formula & space group & system & method & remark & initial-state Si 2p binding-energy shift from the perfect crystal (one atom 2.4 Å from the defect's centre, the lower in value of 2 sorts there) [eV] & initial-state Si 2p binding-energy shift from the perfect crystal (one atom 2.4 Å from the defect's centre, the higher in value of 2 sorts there) [eV] & initial-state Si 2p binding-energy shift from the perfect crystal (one atom 3.8 Å from the defect's centre) [eV] & initial-state Si 2p binding-energy shift from the perfect crystal (one atom 3.9 Å from the defect's centre) [eV] & initial-state Si 2p binding-energy shift from the perfect crystal (mean over 2 atoms 4.1 Å from the defect's centre) [eV] & initial-state Si 2p binding-energy shift from the perfect crystal (one atom 4.4 Å from the defect's centre) [eV] \\
\hline
4H-SiC & P63mc & C on Si's site next to C on Si's site, 4H polytype, charge +2, on the Si site with 4 C at 1.88 to 1.89 Å & r2SCAN & such values missed their lab check; the frozen core may make Si's shifts 10 to 20% too large & 0.87 & 0.93 & 0.90 & 0.87 & 0.59 & 0.87 \\